Calculated properties

aqueous H2O2/H3O⁺ oxidation of the Si-Ge bond in the SiGe model cluster SiH2(GeH3)-GeH3, 3 extra explicit H2O, preassociated etchant at 1 mol/L, concerted oxidation; B3LYP-D4/C-PCM (remark: this method missed its lab check; ωB97M-V's barriers for Ge and SiGe are far above those from measured etch rates); rise in G at 25 °C evaluated between the same two points as the ωB97M-V barrier 125.3 kJ/mol
O₂Si-back-bonded Si dangling bond near the SiO2/Si(111) interface, 1.4 Å into the amorphous SiO2 from interface 1, total charge 0, reaction: Si• + NH3 → Si-NH2 + H; HSE06 (remark: one path at one site in one model; the released atom ends up bonded, not free; an end point may not be fully relaxed; more than one step, with one saddle converged; not checked against measurements); E_a,fwd 0.12 eV
an isolated pair of neutral Li and V atoms, lowest electronic state found, spin-unrestricted; scalar-relativistic r2SCAN; total spin squared ⟨S²⟩ at an interatomic distance of 2.2 Å 6.09
gaseous Si(NHtBu), name: (tert-butylamido)silicon; PBE0-D3(BJ)//ωB97X-D3(BJ) (remark: not checked against measurements); VIE 6.50 eV; first adiabatic ionization energy 6.31 eV
non-crystalline InGaZnO4, O atom (bonded to 1 In, 1 Ga and 1 Zn; 3.00 Å from the defect) at interstitial H (charge -1; as a hydroxyl; nearest metals Ga at 2.5 Å, Ga at 2.7 Å, In at 2.7 Å, Zn at 2.7 Å and Ga at 2.8 Å); LAK on r2SCAN geometries (remark: such values missed their lab check; a learned potential made the glass; it may ionize in a larger cell; metals trap two of the electrons, and in HSE06 such forms are almost never as stable as charge +1; includes a lasting rearrangement of the glass); electric quadrupole coupling constant C_Q of the O-17 nucleus 4.10 MHz
amorphous gallium-zinc oxide (1:2 Ga:Zn), Zn atom (bonded to 4 O; 3.47 Å from the defect) at an O vacancy holding one H (charge -1; as H on metal; the missing O was bonded to 2 Ga and 1 Zn; nearest metals Zn at 1.6 Å, Ga at 1.8 Å, Zn at 3.0 Å, Ga at 3.2 Å and Zn at 3.3 Å); LAK on r2SCAN geometries (remark: such values missed their lab check; a learned potential made the glass; metals trap two of the electrons, and in HSE06 such forms are almost never as stable as charge +1); zinc-67 quadrupolar coupling C_Q 14.3 MHz
beta-N4Si3 (P63/m, no. 176), P-O pair (P_Si–O_i), charge 0, spin 1/2, about Cs symmetry, nucleus: Si with 4 N at 1.73 to 1.75 Å, 3.34 Å from the atom with the most spin, mean of 2 alike; DD-PBE0 on HSE06 geometries; N↑ − N↓ in the atom's Voronoi cell 0.000 electrons
amorphous In-Ga-Zn oxide (In:Ga:Zn = 3:1:2), In atom (bonded to 7 O at 2.10 to 2.64 Å), defect-free, quenched sample 7; HSE06 on r2SCAN geometries (remark: such values missed their lab check, which had only other elements; a learned potential made the glass); quadrupole coupling constant C_Q of ¹¹⁵In 281 MHz
Co(CO)3* fragmentation step giving Co(CO)2* + CO* on a CoAl(110) slab with an Al/Co mixed termination; harmonic transition-state theory on rev-vdW-DF2 (remark: this method missed its lab check on barriers; an earlier saddle may be higher); base-10 logarithm of the forward reaction rate constant in s⁻¹ at 200 °C 9.4; base-10 logarithm of the forward reaction rate constant in s⁻¹ at 300 °C 10.1; base-10 logarithm of the forward reaction rate constant in s⁻¹ at 400 °C 10.5; 300 °C reverse rate constant per site at unit coverages, log10(k/s⁻¹) 4.3
gaseous SiCl(OH)2, name: chlorodihydroxosilicon; ωB97M-V//ωB97X-D3(BJ) (remark: not checked against measurements); VIE 8.48 eV; first adiabatic ionization energy 7.02 eV; electron affinity (vertical) 1.13 eV; electron affinity (adiabatic) 2.16 eV; VDE (anion) 3.31 eV
Mg-doped tetragonal (P42/nmc) ZrO2 with Mg on 3.12% of cation sites and compensating vacancies on 1.56% of O sites, epitaxially strained to the (111) plane of the polar phase at +1% biaxial strain, in its own lowest-energy orientation, single Zr31MgO63 SQS; r2SCAN+rVV10; effective coordination of Mg atoms 4.7; mean interatomic distance from Mg to its bonded neighbors 2.063 Å; effective coordination of Zr atoms 6.5; mean interatomic distance from Zr to its bonded neighbors 2.151 Å; effective coordination of O atoms 3.3; mean interatomic distance from O to its bonded neighbors 2.149 Å
amorphous In-Ga-Zn oxide (In:Ga:Zn = 5:1:3), O atom (bonded to 3 In and 1 Ga; 3.14 Å from the defect) at an O vacancy (charge 0; the missing O was bonded to 3 In and 1 Zn; nearest metals In at 1.7 Å, In at 1.8 Å, In at 2.7 Å, Zn at 2.7 Å and In at 3.6 Å); r2SCAN (remark: not checked against measurements; a learned potential made the glass; with the core hole its sign may differ); initial-state ΔBE(O 1s) vs. the O mean in the defect-free film 0.01 eV; ΔE_B(O 1s, initial state) with respect to the same site in the defect-free cell 0.04 eV
metal-ferroelectric-metal stack of (001)-oriented P4mm KNbO3 and Au(001) electrodes at zero bias, 17 cation planes thick, ending in KO, fcc Au strained to fit the film, abrupt single-domain model, planes counted from the interface that the polarization points away from; r2SCAN+rVV10 (remark: not checked against measurements); cation ⟨q_Bader⟩ in cation layer 7 0.83 e; cation ⟨q_Bader⟩ in cation layer 8 2.86 e; cation ⟨q_Bader⟩ in cation layer 9 0.83 e; cation ⟨q_Bader⟩ in cation layer 10 2.86 e; cation ⟨q_Bader⟩ in cation layer 11 0.83 e; cation ⟨q_Bader⟩ in cation layer 12 2.86 e
molybdenum thermal ALD on the Mo(110) surface by alternating MoBr4 and SiH(CH3)3 pulses, doses: 10 Pa for 2 s then 100 Pa for 10 s, with 5 s purges; a mean-field microkinetic model on r2SCAN+rVV10//rev-vdW-DF2 (worse than guessing on published processes) (remark: this model missed its lab check; saturation is unsure, as dense layers rebuild the surface; no growth of Mo, with solid C favoured; that may be false, as this functional puts deposition too far uphill); net GPC (Mo, 200 °C) 0.00 atoms/nm²; net GPC (Mo, 300 °C) 0.00 atoms/nm²; net GPC (Mo, 400 °C) 0.00 atoms/nm²
amorphous oxide with a metal composition of In:Ga:Zn = 2:1:1, O atom (neighbours Ga at 1.90 Å (which has 5 O), In at 2.05 Å (4 O), In at 2.20 Å (5 O), In at 2.38 Å (7 O); 2.59 Å from the defect) at an O vacancy holding one H (charge +1; as H on metal; the missing O was bonded to 3 In and 1 Zn; nearest metals Zn at 1.9 Å, In at 2.2 Å, In at 2.4 Å, In at 2.6 Å and In at 3.5 Å); LAK ΔSCF on r2SCAN geometries (remark: not checked against measurements; a learned potential made the glass; without the cell's charged background, about 0.2 eV higher per unit of positive charge); ΔE_B(O 1s) with respect to the pristine-film O average 0.16 eV
an adlayer of SiH on Ni-terminated δ-Ni2Si(100) (axes b < a < c), 1.05 nm² cell; r2SCAN+rVV10//rev-vdW-DF2 (remark: not checked against measurements; the surface itself rearranges; at best metastable in rev-vdW-DF2); E_f per adsorbate at 17.2 nm⁻² (average, referenced to SiH4(g) and H2(g)) -0.16 eV
reaction Ni(acac)* → Ni* + acac* on Al/Ni-terminated NiAl(110) precovered with 12.8 Al per nm², 0.94 nm² cell, acac: acetylacetonate; r2SCAN+rVV10//rev-vdW-DF2 (remark: the same calculation in rev-vdW-DF2 missed its lab check on clean surfaces' barriers; it binds differently on the clean surface); transition-state energy relative to that on the clean surface, both referenced to the gas phase -2.51 eV
the Σ89 (850)[001] symmetric tilt grain boundary in fcc Ir; PBEsol (remark: not checked against measurements); separation work 4.89 J/m2
one Pd atom on free-standing pristine monolayer h-BN, at 2% biaxial tension; r2SCAN+rVV10 (remark: not checked against measurements); cross-layer diffusion barrier starting at the landing site 6.86 eV
isolated neutral Li–W diatomic system, zero of energy at infinitely separated atoms, lowest electronic state obtained; scalar-relativistic r2SCAN (remark: not checked against measurements; lacks spin-orbit coupling, which matters here); pair interaction energy at an interatomic distance of 2.2 Å -0.733 eV
ZnO (P63mc) at a doping level of 2.6×10²¹ cm⁻³ (6.25% substitution of Zn by La), regularly spaced neutral dopants, constrained to the pristine r2SCAN cell, no SO coupling; r2SCAN (remark: the same calculation in HSE06 missed its lab check); optical band gap widening of the undoped host with the same number of electrons in the rigid-band model 1.998 eV; m*_e,opt of the undoped host in the RBA at matched carrier density 0.584 m₀; unscreened ħω_p (undoped host, rigid bands, same electron concentration) 2.50 eV
amorphous oxide with a metal composition of In:Ga:Zn = 1:3:6, In atom (bonded to 5 O and 1 H; to 5 O without the defect; 2.44 Å from the defect) at interstitial H (charge -1; as H on metal; nearest metals Ga at 1.6 Å, In at 2.4 Å, Zn at 2.9 Å, Ga at 2.9 Å and Ga at 3.0 Å); r2SCAN (remark: such values missed their lab check, which had only other elements; a learned potential made the glass; usually not the lowest form at this charge); quadrupole coupling constant C_Q of ¹¹⁵In 302 MHz; EFG asymmetry parameter η 0.41
a-Ta2O5 (4.7 OH/nm²), HfCl4 adsorbed on a full inhibitor layer of (dimethylamino)trimethylsilane (bound by SiMe3(NMe2) + H* → SiC3H9* + C2H7N; 3.9 per nm²), 1.27 nm² surface unit cell, gas-phase pressure of 10 Pa; transition-state theory on r2SCAN+rVV10 (remark: not checked against measurements; one patch of a glass that a learned potential made; the slab has a lower form; with estimated vibrations); base-10 logarithm of the equilibrium fractional coverage of the intact adsorbate at 250 °C, without reactions -9.5
a fault with a vector of about [0.66 -0.34 0.19], which began as the Al-rich antiphase boundary on (1 1 1) with displacement vector 1/2[1 -1 1] in CsCl-type RhAl; RPBE (remark: not checked against measurements; it slid to another displacement vector as it relaxed); γ_APB at μ_Al = μ_Al(elemental) 0.118 J/m2